First-principles data

Calculations on alpha-vanadium pentoxide in Pmmn, #59 (carriers: holes) with PBEsol, with the gap widened to HSE06's yield an optical dielectric constant ε$_{∞}$ with the gap opened to match HSE06 of 4.6 and an ε$_{static}$ (E$_{g}$ widened to the HSE06 value) of 17.7.

Calculations on ZnBe$_{2}$O$_{3}$ in Imm2, #44 (temperature: 300) with HSE yield a lattice thermal conductivity (LTC) along the highest-LTC direction, HSE06-BTE, 300 K of 53.84 W m-1 K-1, a κ$_{L}$,avg (300 K, isotopically pure, BTE, HSE06) of 44.84 W m-1 K-1, a Γ$_{4ph}$/Γ$_{total}$ of heat-carrying modes (300 K, BTE, HSE06) of 3.4 %, a κ-weighted median phonon MFP (HSE06, BTE, 300 K) of 143.3 nm, a BTE-calculated a-axis lattice thermal conductivity κ$_{L}$ at T = 300 K at the HSE06 level of 53.84 W m-1 K-1 and a HSE06 phonon thermal conductivity in the b direction at 300 K from Boltzmann transport theory of 36.52 W m-1 K-1.